DFT results

[r²SCAN+U] Cs2NaCoF6 (C2/m, #12): highest phonon frequency = 521 cm-1, highest longitudinal phonon frequency at gamma = 521 cm-1, mean phonon frequency = 210 cm-1, Debye temperature of the mean phonon frequency = 403 K, widest phonon gap = 37 cm-1, zero point energy = 39.1 meV/atom
[r²SCAN+rVV10] BiScS2 (P1): highest phonon frequency = 383 cm-1, highest longitudinal phonon frequency at gamma = 383 cm-1
[r²SCAN+U] MnAl2TeO8 (Cmmm): highest phonon frequency = 852 cm-1, highest longitudinal phonon frequency at gamma = 831 cm-1, mean phonon frequency = 463 cm-1, Debye temperature of the mean phonon frequency = 887 K, widest phonon gap = 0 cm-1, zero point energy = 86.0 meV/atom
[r²SCAN+rVV10] Ag2TeSe2S (Cc, #9): highest phonon frequency = 336 cm-1, highest longitudinal phonon frequency at gamma = 336 cm-1, mean phonon frequency = 120 cm-1, Debye temperature of the mean phonon frequency = 230 K, widest phonon gap = 80 cm-1, zero point energy = 22.3 meV/atom